## Ta3W2 [R-3m]
vdW-DF3-opt2 results
DOS near EF (about ±0.2 eV): 0.842 states/eV per atom

## In2GaAsBi2 [I-4m2]
r²SCAN results
DOS near EF (about ±0.2 eV): 0.040 states/eV per atom

## TaGe2 [P6222], +2.25% shear strain between [0001] and [1-100]
HSEsol results
DOS near EF (about ±0.2 eV): 0.305 states/eV per atom
E_strain: 3.022 meV per atom
shear stress: 2.750 GPa

## Co2Si [Fm-3m]
HSEsol results
DOS near EF (about ±0.2 eV): 0.461 states/eV per atom
electron spin polarization in an energy window around EF: -63.21 %
largest atomic spin magnetic moment: 0.727 Bohr magnetons